Relaxed structures from a DFT study of interstitial Ag at the Cd core of the 30° Shockley partial in CdTe (F-43m)

They can include metastable forms and reference structures, such as a clean host or a free molecule. Learned potentials proposed many of the starting structures, and made any amorphous part.

The defect in the dipole's cell (AgCd288Te288, charge -1), relaxed in r2SCAN:
577
Lattice="24.8616 -22.7179 1.0841 23.4425 22.7179 -1.3517 0 0 18.5481" pbc="T T T"
Cd 33.178 11.878 -0.666
Te 14.423 10.783 -0.631
Te 19.817 7.05 -0.487
Te 27.888 7.089 -0.454
Cd 30.542 8.068 -0.529
Te 22.485 10.839 -0.482
Te 30.519 10.893 -0.55
Cd 17.11 11.735 -0.542
Cd 25.159 11.8 -0.486
Te 17.137 14.6 -0.519
Te 25.177 14.639 -0.46
Cd 19.832 15.542 -0.464
Cd 27.854 15.615 -0.505
Cd 27.957 4.257 -0.36
Cd 22.492 7.994 -0.447
Te 19.902 18.394 -0.362
Te 27.901 18.448 -0.42
Cd 22.597 19.371 -0.359
Te 30.87 -0.505 -0.138
Cd 17.449 0.369 -0.058
Cd 25.516 0.468 -0.141
Cd 33.478 0.529 -0.124
Te 20.351 -4.251 0.124
Cd 23.008 -3.311 0.057
Cd 31.085 -3.342 0.1
Te 36.642 -4.218 0.176
Te 17.762 -8.033 0.343
Cd 15.043 -3.246 0.34
Cd 36.588 -7.148 0.365
Cd 12.416 -7.071 0.613
Te 9.737 -8.027 0.731
Te 12.398 -4.277 0.689
Cd 39.364 -3.354 0.662
Cd 7.138 -3.278 0.847
Te 39.598 -0.488 0.917
Te 47.595 -0.5 0.856
Cd 44.955 0.479 0.924
Te 7.235 -0.446 0.961
Cd 4.6 0.503 1.085
Te 4.872 3.335 1.325
Cd 7.594 4.252 1.335
Cd 39.953 4.388 1.324
Te 7.653 7.105 1.44
Te 39.927 7.189 1.407
Cd 37.229 0.773 1.564
Te 13.12 3.173 1.616
Te 37.251 3.527 1.635
Cd 10.373 7.966 1.555
Cd 34.535 8.14 1.626
Te 34.53 10.949 1.643
Te 15.772 7.015 1.748
Cd 13.064 11.77 1.66
Cd 15.782 4.149 1.788
Te 31.899 7.124 1.786
Cd 18.449 7.961 1.828
Te 18.455 10.819 1.787
Te 26.507 10.865 1.832
Cd 21.135 11.766 1.837
Cd 29.174 11.838 1.773
Te 29.182 14.667 1.807
Te 21.266 3.298 1.936
Cd 31.935 4.303 1.868
Te 23.861 7.076 1.878
Cd 26.528 8.03 1.862
Te 21.165 14.615 1.858
Cd 23.847 15.578 1.865
Cd 26.593 19.404 1.909
Cd 13.597 0.303 1.985
Te 29.311 3.295 1.964
Cd 23.931 4.237 1.968
Te 23.911 18.419 1.952
Te 26.87 -0.491 2.186
Te 34.875 -0.51 2.188
Cd 21.507 0.47 2.171
Cd 29.518 0.469 2.17
Te 18.871 -0.488 2.256
Cd 24.403 -18.441 2.442
Te 24.374 -4.257 2.378
Te 32.485 -4.276 2.424
Cd 19.003 -3.311 2.448
Cd 27.042 -3.325 2.368
Te 21.716 -19.412 2.516
Te 24.469 -15.605 2.527
Cd 27.157 -14.658 2.5
Te 27.171 -11.816 2.522
Cd 29.857 -10.89 2.54
Te 21.778 -8.027 2.54
Te 29.843 -8.041 2.494
Cd 24.449 -7.089 2.482
Cd 35.167 -3.372 2.513
Cd 19.173 -14.611 2.621
Te 35.244 -11.879 2.627
Cd 21.82 -10.853 2.567
Cd 32.53 -7.136 2.56
Te 16.366 -4.285 2.624
Te 19.143 -11.794 2.665
Te 37.96 -8.071 2.678
Cd 16.418 -7.093 2.669
Cd 13.77 -10.845 2.847
Te 13.751 -8.036 2.914
Cd 40.656 -7.165 2.877
Te 40.718 -4.301 2.955
Cd 43.426 -3.359 3.033
Cd 11.124 -3.276 3.035
Cd 8.412 -7.071 3.058
Te 8.441 -4.253 3.147
Te 43.598 -0.512 3.226
Cd 40.987 0.524 3.249
Te 11.189 -0.473 3.327
Cd 8.58 0.537 3.26
Te 3.271 -0.472 3.397
Cd 0.624 0.483 3.451
Te 41.185 3.329 3.627
Te 8.95 3.345 3.66
Cd 38.586 8.126 3.739
Cd 11.72 4.171 3.864
Te 11.703 7.039 3.897
Te 35.9 7.223 3.935
Cd 35.852 4.428 3.968
Te 14.415 10.814 3.983
Cd 33.179 11.881 3.97
Te 17.216 3.273 4.149
Cd 14.401 7.939 4.054
Cd 30.541 8.07 4.105
Te 30.52 10.895 4.085
Cd 17.098 11.751 4.099
Te 17.136 14.612 4.108
Cd 27.855 15.617 4.133
Te 33.286 3.321 4.188
Cd 19.884 4.215 4.246
Te 19.823 7.062 4.16
Te 27.888 7.089 4.18
Cd 22.498 8 4.196
Te 22.487 10.844 4.159
Cd 25.162 11.802 4.154
Te 25.18 14.64 4.18
Cd 19.827 15.553 4.176
Te 27.905 18.449 4.217
Te 25.304 3.298 4.296
Cd 27.956 4.257 4.273
Te 19.894 18.404 4.257
Cd 22.587 19.374 4.273
Te 14.904 -0.505 4.495
Te 22.869 -0.482 4.497
Te 30.876 -0.509 4.497
Cd 25.518 0.469 4.492
Cd 33.491 0.513 4.499
Cd 17.526 0.465 4.581
Cd 28.409 -18.442 4.733
Te 28.413 -4.265 4.694
Cd 23.014 -3.312 4.69
Cd 31.093 -3.349 4.733
Te 25.712 -19.401 4.755
Cd 20.429 -18.427 4.843
Te 28.489 -15.599 4.815
Cd 31.189 -14.676 4.848
Cd 25.828 -10.872 4.84
Te 25.801 -8.034 4.804
Cd 28.478 -7.107 4.806
Te 20.361 -4.262 4.765
Te 36.638 -4.227 4.826
Te 20.469 -15.6 4.932
Cd 23.15 -14.646 4.851
Te 23.149 -11.813 4.882
Te 31.21 -11.822 4.86
Cd 33.91 -10.926 4.947
Te 33.915 -8.056 4.879
Cd 20.429 -7.085 4.863
Cd 15.026 -3.282 4.942
Cd 17.799 -10.856 4.992
Te 17.766 -8.041 4.983
Cd 36.597 -7.108 4.977
Te 15.119 -11.781 5.154
Cd 12.418 -7.081 5.25
Te 12.394 -4.277 5.348
Cd 39.34 -3.382 5.269
Te 9.737 -8.023 5.369
Cd 7.144 -3.282 5.477
Te 39.591 -0.504 5.549
Te 47.589 -0.499 5.494
Te 7.252 -0.448 5.585
Cd 44.945 0.47 5.558
Cd 4.615 0.504 5.721
Cd 12.495 0.301 5.826
Te 4.883 3.336 5.961
Cd 7.611 4.247 5.992
Cd 39.952 4.386 5.962
Te 39.926 7.188 6.045
Te 7.66 7.101 6.085
Cd 37.229 0.766 6.201
Te 13.036 3.165 6.182
Cd 10.382 7.953 6.237
Te 37.251 3.522 6.272
Cd 34.534 8.142 6.262
Te 34.531 10.951 6.279
Cd 13.068 11.779 6.285
Cd 15.747 4.066 6.442
Te 15.744 6.963 6.38
Te 31.898 7.126 6.419
Te 18.441 10.804 6.421
Cd 29.176 11.835 6.411
Te 29.181 14.663 6.445
Cd 31.933 4.305 6.494
Te 23.868 7.075 6.516
Cd 18.412 7.941 6.466
Cd 26.535 8.028 6.5
Te 26.51 10.863 6.469
Cd 21.121 11.759 6.473
Te 21.159 14.611 6.493
Cd 23.841 15.577 6.501
Cd 26.59 19.402 6.544
Te 21.277 3.296 6.579
Te 29.309 3.295 6.597
Cd 23.94 4.236 6.608
Te 23.906 18.419 6.582
Te 26.868 -0.49 6.821
Te 34.869 -0.504 6.829
Cd 21.52 0.467 6.806
Cd 29.517 0.467 6.8
Te 18.885 -0.484 6.889
Te 24.368 -4.258 7.016
Cd 27.034 -3.324 6.997
Cd 24.398 -18.442 7.078
Cd 27.156 -14.657 7.134
Te 29.846 -8.038 7.128
Cd 24.447 -7.091 7.12
Te 32.49 -4.266 7.063
Cd 35.186 -3.374 7.096
Cd 18.99 -3.31 7.069
Te 21.714 -19.418 7.151
Te 24.469 -15.606 7.163
Te 27.171 -11.814 7.158
Cd 21.818 -10.854 7.205
Cd 29.858 -10.886 7.173
Te 21.777 -8.028 7.182
Cd 32.531 -7.124 7.179
Cd 19.172 -14.612 7.26
Te 35.249 -11.889 7.271
Te 19.142 -11.796 7.304
Te 37.952 -8.067 7.304
Cd 16.419 -7.078 7.298
Te 16.354 -4.274 7.256
Cd 13.77 -10.841 7.483
Cd 40.647 -7.16 7.501
Te 13.754 -8.032 7.552
Te 40.711 -4.296 7.579
Cd 8.408 -7.073 7.699
Cd 43.422 -3.368 7.658
Cd 11.086 -3.214 7.666
Te 8.429 -4.258 7.786
Te 43.594 -0.517 7.864
Cd 8.647 0.43 7.9
Cd 40.982 0.518 7.87
Te 3.274 -0.474 8.027
Cd 0.626 0.482 8.084
Te 11.235 -0.483 8.157
Te 8.932 3.283 8.309
Te 41.184 3.322 8.263
Cd 38.586 8.13 8.375
Cd 11.705 4.028 8.522
Te 11.712 6.944 8.549
Cd 35.854 4.432 8.6
Te 35.9 7.228 8.571
Te 14.407 10.808 8.611
Cd 33.179 11.878 8.608
Cd 14.382 7.932 8.674
Cd 30.544 8.066 8.743
Te 30.52 10.891 8.724
Cd 17.091 11.749 8.729
Te 17.128 14.613 8.737
Te 17.205 3.221 8.787
Te 33.282 3.339 8.821
Te 19.818 7.051 8.787
Te 27.89 7.087 8.82
Cd 22.493 7.994 8.827
Te 22.485 10.839 8.79
Cd 25.16 11.799 8.788
Te 25.178 14.638 8.814
Cd 19.82 15.552 8.808
Cd 27.854 15.615 8.769
Te 25.308 3.296 8.937
Cd 19.855 4.199 8.873
Cd 27.96 4.255 8.911
Te 19.891 18.403 8.888
Te 27.904 18.447 8.853
Cd 22.584 19.374 8.904
Te 14.865 -0.556 8.958
Te 22.868 -0.482 9.141
Te 30.872 -0.507 9.13
Cd 25.518 0.466 9.131
Cd 33.48 0.534 9.126
Cd 17.45 0.368 9.217
Te 28.396 -4.269 9.326
Cd 23.009 -3.312 9.329
Te 25.712 -19.402 9.39
Cd 28.409 -18.444 9.364
Te 28.484 -15.6 9.45
Te 25.8 -8.037 9.44
Cd 28.478 -7.111 9.439
Te 20.351 -4.252 9.398
Te 36.633 -4.221 9.446
Cd 31.069 -3.349 9.353
Cd 20.427 -18.432 9.477
Cd 31.181 -14.67 9.478
Cd 23.15 -14.649 9.487
Te 23.149 -11.816 9.519
Te 31.207 -11.818 9.495
Cd 25.828 -10.875 9.476
Te 33.911 -8.044 9.509
Cd 20.424 -7.075 9.501
Te 20.469 -15.604 9.569
Cd 33.904 -10.909 9.566
Cd 17.799 -10.847 9.628
Te 17.762 -8.032 9.617
Cd 36.595 -7.102 9.598
Cd 15.044 -3.246 9.615
Te 15.119 -11.777 9.79
Cd 12.417 -7.071 9.887
Cd 39.334 -3.376 9.888
Te 9.738 -8.027 10.005
Te 12.399 -4.277 9.963
Cd 7.14 -3.278 10.121
Te 47.591 -0.499 10.129
Te 39.592 -0.501 10.183
Te 7.235 -0.446 10.234
Cd 44.946 0.471 10.187
Cd 4.6 0.503 10.358
Te 4.872 3.336 10.598
Cd 7.595 4.253 10.608
Cd 39.952 4.39 10.593
Te 7.654 7.106 10.713
Te 39.927 7.191 10.68
Cd 37.233 0.775 10.822
Cd 10.373 7.968 10.827
Te 13.12 3.173 10.889
Te 37.251 3.53 10.906
Cd 34.536 8.14 10.9
Te 34.53 10.95 10.918
Cd 13.061 11.78 10.909
Te 15.772 7.017 11.001
Cd 29.175 11.837 11.047
Cd 15.782 4.151 11.055
Cd 31.935 4.303 11.138
Te 31.899 7.124 11.06
Cd 18.448 7.966 11.098
Cd 26.53 8.028 11.135
Te 18.451 10.825 11.052
Te 26.508 10.864 11.105
Cd 21.134 11.767 11.105
Te 21.161 14.616 11.125
Te 29.183 14.666 11.081
Cd 23.844 15.578 11.136
Te 21.268 3.297 11.209
Te 29.311 3.295 11.237
Cd 23.933 4.236 11.242
Te 23.863 7.075 11.152
Te 23.909 18.42 11.212
Cd 26.591 19.403 11.179
Cd 13.597 0.303 11.259
Cd 21.509 0.47 11.445
Cd 29.519 0.468 11.434
Te 18.873 -0.489 11.53
Te 26.871 -0.491 11.459
Te 34.859 -0.47 11.461
Cd 27.039 -3.325 11.64
Cd 35.092 -3.334 11.623
Cd 24.399 -18.444 11.714
Te 24.372 -4.258 11.653
Te 32.438 -4.281 11.696
Cd 19.005 -3.311 11.723
Te 21.714 -19.419 11.787
Te 24.468 -15.608 11.8
Cd 27.155 -14.661 11.772
Te 27.168 -11.819 11.795
Cd 21.819 -10.853 11.84
Cd 29.854 -10.893 11.81
Te 21.778 -8.027 11.814
Te 29.838 -8.045 11.766
Cd 24.449 -7.09 11.755
Cd 32.526 -7.141 11.813
Cd 19.173 -14.61 11.894
Te 35.243 -11.877 11.891
Te 19.143 -11.793 11.938
Te 37.95 -8.059 11.938
Cd 16.418 -7.093 11.944
Te 16.368 -4.285 11.899
Cd 13.77 -10.844 12.122
Cd 40.649 -7.16 12.131
Te 13.752 -8.035 12.188
Te 40.709 -4.292 12.205
Cd 8.412 -7.071 12.332
Cd 43.422 -3.357 12.281
Cd 11.124 -3.276 12.309
Te 8.441 -4.254 12.421
Te 43.597 -0.512 12.5
Cd 8.58 0.536 12.534
Cd 40.988 0.527 12.496
Te 11.189 -0.473 12.6
Te 3.269 -0.473 12.669
Cd 0.622 0.483 12.723
Te 8.949 3.344 12.934
Te 41.184 3.328 12.897
Cd 38.587 8.127 13.012
Cd 11.72 4.169 13.137
Cd 35.855 4.429 13.238
Te 11.702 7.038 13.171
Te 35.9 7.225 13.209
Te 14.431 10.8 13.222
Cd 33.179 11.881 13.245
Cd 14.408 7.919 13.314
Te 17.215 3.275 13.419
Te 19.822 7.062 13.43
Cd 30.543 8.069 13.38
Te 22.486 10.844 13.427
Te 30.52 10.894 13.36
Cd 17.112 11.753 13.372
Cd 25.162 11.802 13.426
Te 17.127 14.618 13.372
Cd 19.828 15.542 13.448
Cd 27.855 15.617 13.406
Te 33.284 3.333 13.466
Cd 19.883 4.214 13.518
Cd 27.957 4.257 13.547
Te 27.889 7.089 13.455
Cd 22.498 8 13.467
Te 25.178 14.641 13.451
Te 19.901 18.396 13.503
Te 27.901 18.449 13.489
Cd 22.597 19.372 13.536
Te 25.305 3.297 13.571
Te 14.904 -0.505 13.769
Te 22.871 -0.482 13.772
Te 30.868 -0.503 13.774
Cd 25.519 0.469 13.766
Cd 33.476 0.528 13.777
Cd 17.526 0.466 13.853
Te 25.711 -19.402 14.028
Cd 28.408 -18.443 14.005
Te 20.363 -4.261 14.041
Te 28.405 -4.265 13.972
Te 36.586 -4.169 14.044
Cd 23.017 -3.312 13.967
Cd 31.078 -3.339 14.012
Cd 20.428 -18.427 14.11
Te 28.486 -15.599 14.088
Cd 31.187 -14.677 14.118
Cd 23.15 -14.646 14.123
Te 31.207 -11.823 14.133
Cd 25.828 -10.873 14.113
Te 25.799 -8.035 14.078
Cd 20.429 -7.085 14.137
Cd 28.476 -7.107 14.076
Te 20.468 -15.6 14.204
Te 23.149 -11.813 14.156
Cd 33.907 -10.928 14.202
Te 33.902 -8.054 14.153
Cd 36.574 -7.116 14.215
Cd 15.026 -3.282 14.216
Cd 17.8 -10.855 14.266
Te 17.767 -8.04 14.257
Te 15.12 -11.78 14.428
Cd 12.418 -7.081 14.524
Cd 39.363 -3.329 14.497
Te 9.736 -8.023 14.644
Te 12.394 -4.277 14.623
Cd 7.141 -3.283 14.751
Te 39.599 -0.484 14.822
Te 47.59 -0.5 14.768
Cd 44.951 0.482 14.822
Te 7.25 -0.449 14.859
Cd 4.612 0.501 14.993
Cd 12.494 0.3 15.099
Te 4.878 3.332 15.235
Cd 39.954 4.388 15.232
Cd 7.606 4.238 15.266
Te 39.927 7.189 15.318
Te 7.648 7.092 15.359
Cd 37.231 0.774 15.476
Te 13.035 3.164 15.456
Te 37.252 3.528 15.545
Cd 10.369 7.93 15.512
Cd 34.535 8.142 15.537
Te 34.531 10.951 15.554
Cd 13.071 11.563 15.56
Cd 15.747 4.061 15.715
Te 15.742 6.959 15.652
Te 31.898 7.127 15.697
Cd 18.413 7.933 15.738
Te 18.446 10.799 15.691
Te 26.508 10.864 15.743
Cd 21.127 11.755 15.746
Cd 29.175 11.835 15.684
Te 29.179 14.663 15.718
Cd 31.933 4.306 15.777
Te 23.867 7.076 15.789
Cd 26.533 8.028 15.773
Te 21.161 14.608 15.764
Cd 23.845 15.578 15.773
Cd 26.588 19.4 15.818
Te 21.276 3.296 15.852
Te 29.309 3.298 15.875
Cd 23.938 4.237 15.881
Te 23.902 18.42 15.855
Te 26.867 -0.49 16.098
Te 34.865 -0.48 16.11
Cd 21.52 0.467 16.079
Cd 29.513 0.472 16.079
Te 18.884 -0.482 16.162
Ag 38.068 -5.338 16.283
Te 24.371 -4.257 16.294
Te 32.479 -4.268 16.341
Cd 18.989 -3.308 16.343
Cd 27.037 -3.324 16.281
Te 21.714 -19.41 16.422
Cd 24.401 -18.44 16.351
Te 24.469 -15.604 16.436
Cd 27.156 -14.656 16.408
Te 27.171 -11.814 16.432
Cd 29.858 -10.887 16.447
Te 29.841 -8.038 16.402
Cd 24.448 -7.09 16.395
Cd 35.147 -3.336 16.357
Cd 19.174 -14.612 16.533
Te 35.215 -11.906 16.547
Cd 21.82 -10.853 16.479
Te 21.777 -8.027 16.457
Cd 32.523 -7.127 16.457
Te 16.354 -4.274 16.53
Te 19.143 -11.795 16.578
Te 37.941 -8.177 16.593
Cd 16.419 -7.078 16.573
Cd 13.771 -10.841 16.758
Te 13.754 -8.032 16.827
Cd 40.676 -7.204 16.792
Te 40.755 -4.282 16.877
Cd 43.545 -3.336 16.928
Cd 11.085 -3.215 16.939
Cd 8.407 -7.073 16.972
Te 8.426 -4.258 17.06
Te 43.602 -0.497 17.138
Cd 8.645 0.427 17.174
Cd 40.985 0.525 17.153
Te 3.274 -0.475 17.302
Te 11.234 -0.484 17.43
Cd 0.627 0.483 17.358
Te 41.186 3.328 17.536
Te 8.93 3.28 17.583
Cd 38.587 8.128 17.649
Cd 11.704 4.022 17.797
Te 11.71 6.939 17.824
Te 35.9 7.226 17.846
Cd 35.854 4.431 17.878
Cd 14.388 7.903 17.962
Te 17.203 3.223 18.063
Te 33.284 3.333 18.102
Cd 19.854 4.198 18.147
Te 14.864 -0.556 18.232
Te 25.306 3.297 18.211
Te 22.866 -0.481 18.415
Cd 28.408 -18.444 18.639
Te 28.411 -4.265 18.607
Te 25.711 -19.402 18.664
Te 28.483 -15.599 18.725
Te 25.802 -8.035 18.715
Cd 28.479 -7.107 18.718
Cd 20.431 -18.429 18.752
Te 20.47 -15.602 18.843
Cd 31.179 -14.671 18.756
Cd 23.152 -14.647 18.762
Te 23.151 -11.814 18.793
Te 31.206 -11.818 18.77
Cd 25.83 -10.873 18.752
Te 33.901 -8.044 18.786
Cd 20.424 -7.075 18.775
Cd 33.902 -10.911 18.861
Cd 17.799 -10.848 18.902
Te 15.12 -11.779 19.064
